Computed values

At the r²SCAN+rVV10 level, a-Zr-Te-O (cation ratio Zr:Te = 80:20) (remark: a learned potential made the glass) shows a density of 5.512 g/cm³, a Young's modulus of 105 GPa, a mean coordination of the cations of 6.12, a mean bond length of 2.114 Å and a formation energy of -3.14 eV/atom. At the DFT-HSE06 level, amorphous Si41.5Al40.5Mg18 oxide (remark: a learned potential made the glass) shows a computed gap with tail states of 5.34 eV. At the r²SCAN+D3 level, amorphous Ge40Si18S42 (remark: a learned potential made the glass) shows a formation energy of -0.191 eV/atom. At the DFT-r2SCAN level, a-HfLuON (32.4 at.% Hf, 7.1 at.% Lu, 30.2 at.% O and 30.2 at.% N) (remark: a learned potential made the glass) shows a static dielectric constant of 25.0.